DFT results

Ti-Ru-Cu compound Ti4RuCu3 (space group P4mm, #99) | DFT-r2SCAN (remark: without LO-TO splitting) | top optical phonon 295 cm-1
yttrium niobium nitride YNbN2 (space group P63/mmc, #194), under biaxial strain of +1.5% in the (0001) plane | PET-OMAD-S (machine-learned potential) (remark: without LO-TO splitting) | top optical phonon 620 cm-1